DFT results

We ran PET-OMat-S (machine-learned potential) on Nb3WMo4 (P4/mmm) and found that its G$_{VRH}$ is 77.11 GPa, its polycrystalline Young's modulus (Hill) is 207.8 GPa, its C11 is 378.3 GPa, its C12 is 153.7 GPa, its C13 is 151.2 GPa and its C33 is 373.8 GPa. We ran DFT-HSE06 on Cd3Zn2Te4Se (Cm) and found that its G$_{VRH}$ is 18.17 GPa, its polycrystalline Young's modulus (Hill) is 47.93 GPa, its ΔE$_{mix}$ vs. Cm Cd$_3$Zn$_2$Se$_5$ and Cm Cd$_3$Zn$_2$Te$_5$ is 12.98 meV atom⁻¹, its Poisson's ratio (Voigt–Reuss–Hill average) is 0.319, its polycrystalline longitudinal sound velocity is 3.490 km/s and its transverse wave speed c$_T$ in a polycrystalline solid is 1.800 km/s. When SrBi2HfS5O (P1) is calculated with MACE-MPA-0 (machine-learned potential), the G$_{VRH}$ is 13.84 GPa, the polycrystalline Young's modulus (Hill) is 37.11 GPa, the highest Γ-point phonon frequency of the simulation cell is 551.2 cm-1, the ΔE$_{mix}$ vs. R3 SrBi$_2$HfO$_6$ and R3 SrBi$_2$HfS$_6$ is -18.45 meV atom⁻¹, the Poisson's ratio (Voigt–Reuss–Hill average) is 0.341 and the polycrystalline longitudinal sound velocity is 3.204 km/s. We ran SevenNet-0 (machine-learned potential) on BaBiF$_2$Sr (I4mm) and found that its G$_{VRH}$ is 14.63 GPa, its polycrystalline Young's modulus (Hill) is 38.35 GPa, its C11 is 49.00 GPa, its C12 is 28.54 GPa, its C13 is 21.64 GPa and its C33 is 63.12 GPa. When In$_4$P$_3$Sb (P$\bar{4}$3m) is calculated with MACE-MPA-0 (machine-learned potential), the G$_{VRH}$ is 23.23 GPa, the polycrystalline Young's modulus (Hill) is 61.57 GPa, the highest Γ-point phonon frequency of the simulation cell is 291.4 cm-1, the ΔE$_{mix}$ vs. F$\bar{4}$3m InP and F$\bar{4}$3m InSb is 36.19 meV atom⁻¹, the Poisson's ratio (Voigt–Reuss–Hill average) is 0.325 and the empirical Vickers hardness estimate is 3.508 GPa. We ran PET-OMat-S (machine-learned potential) on Zr2TaGe2 (P4/mbm) and found that its G$_{VRH}$ is 77.78 GPa, its polycrystalline Young's modulus (Hill) is 197.5 GPa, its C11 is 242.6 GPa, its C12 is 105.9 GPa, its C13 is 99.48 GPa and its C33 is 199.1 GPa. We ran MACE-MPA-0 (machine-learned potential) on As$_3$Co$_2$Fe$_2$PPd$_4$ (Fmm2) and found that its G$_{VRH}$ is 44.06 GPa, its polycrystalline Young's modulus (Hill) is 121.9 GPa, its highest Γ-point phonon frequency of the simulation cell is 353.1 cm-1, its ΔE$_{mix}$ vs. P$\bar{4}$m2 FeCoPd$_2$P$_2$ and P$\bar{4}$m2 FeCoPd$_2$As$_2$ is 1.023 meV atom⁻¹, its Poisson's ratio (Voigt–Reuss–Hill average) is 0.383 and its polycrystalline longitudinal sound velocity is 5.024 km/s. When CoRh$_2$Ru (P4/mmm) is calculated with DFT-r2SCAN (remark: doubtful), the G$_{VRH}$ is 150.8 GPa, the polycrystalline Young's modulus (Hill) is 378.0 GPa, the C11 is 496.4 GPa, the C12 is 104.6 GPa, the C13 is 179.5 GPa and the C33 is 378.1 GPa. We ran DFT-PBEsol on LaLuO$_3$ (R$\bar{3}$) and found that its G$_{VRH}$ is 48.60 GPa, its polycrystalline Young's modulus (Hill) is 129.7 GPa, its C11 is 231.2 GPa, its C12 is 125.9 GPa, its C13 is 89.23 GPa and its C33 is 150.2 GPa. We ran MACE-MPA-0 (machine-learned potential) on Ca$_2$Cu$_9$Sc (C2/m) and found that its G$_{VRH}$ is 28.70 GPa, its polycrystalline Young's modulus (Hill) is 76.77 GPa, its C11 is 122.5 GPa, its C12 is 66.11 GPa, its C13 is 52.87 GPa and its C33 is 121.3 GPa. When TeS (C2) is calculated with DFT (LDA) (remark: doubtful: it relaxed to a cell whose proportions differ from the given one's by over 8%), the G$_{VRH}$ is 20.28 GPa, the polycrystalline Young's modulus (Hill) is 50.65 GPa, the mixing energy relative to S and Te in the P3221 structure is 73.97 meV atom⁻¹ and the Poisson's ratio (Voigt–Reuss–Hill average) is 0.249. When ordered CdS₀.₂Se₀.₂Te₀.₆ (Cm) is calculated with Stillinger-Weber (force field), the G$_{VRH}$ is 24.59 GPa, the polycrystalline Young's modulus (Hill) is 62.96 GPa, the Poisson's ratio (Voigt–Reuss–Hill average) is 0.280, the polycrystalline longitudinal sound velocity is 3.754 km/s, the transverse wave speed c$_T$ in a polycrystalline solid is 2.075 km/s and the θ$_D$ from the mean sound velocity is 219.8 K. We ran MEAM (force field) on Fe3Co2Ni3 (P3m1) and found that its G$_{VRH}$ is 74.49 GPa, its polycrystalline Young's modulus (Hill) is 198.5 GPa, its C11 is 305.5 GPa, its C12 is 152.8 GPa, its C13 is 130.2 GPa and its C33 is 337.4 GPa. When Cu$_3$Ti (P6$_3$/mmc) is calculated with PET-OMAD-S (machine-learned potential), the G$_{VRH}$ is 43.11 GPa, the polycrystalline Young's modulus (Hill) is 117.6 GPa, the C11 is 187.8 GPa, the C12 is 143.8 GPa, the C13 is 92.96 GPa and the C33 is 265.4 GPa. When BiSb5Te8 (Immm) is calculated with MACE-MPA-0 (machine-learned potential), the G$_{VRH}$ is 16.82 GPa, the polycrystalline Young's modulus (Hill) is 42.69 GPa, the highest Γ-point phonon frequency of the simulation cell is 141.9 cm-1, the ΔE$_{mix}$ vs. Cmmm Bi$_3$Te$_4$ and Cmmm Sb$_3$Te$_4$ is -3.970 meV atom⁻¹, the Poisson's ratio (Voigt–Reuss–Hill average) is 0.270 and the polycrystalline longitudinal sound velocity is 2.903 km/s. When Ag$_3$Au$_3$Cu$_2$In$_6$Ni (R3) is calculated with PET-OMat-S (machine-learned potential), the G$_{VRH}$ is 15.40 GPa, the polycrystalline Young's modulus (Hill) is 43.31 GPa, the highest Γ-point phonon frequency of the simulation cell is 184.1 cm-1, the ΔE$_{mix}$ vs. P3m1 NiAuAgIn$_2$ and P3m1 CuAuAgIn$_2$ is -3.158 meV atom⁻¹, the Poisson's ratio (Voigt–Reuss–Hill average) is 0.406 and the polycrystalline longitudinal sound velocity is 3.137 km/s.